First-principles data

r2SCAN predicts that CaLaPt2Zn2 in P-3m1 has a R at λ = 450 nm of 45 %, a R at λ = 550 nm of 54 %, a R at λ = 633 nm of 61 % and a R at λ = 650 nm of 62 %. r2SCAN gives YGe in I4₁/amd a R at λ = 450 nm of 46 %, a R at λ = 550 nm of 47 %, a R at λ = 633 nm of 45 % and a R at λ = 650 nm of 44 %.